Computed values

## K2CuNbSe4 (space group #70)
HSEsol results
remark: without LO-TO splitting
highest optical phonon frequency at Γ: 338 cm-1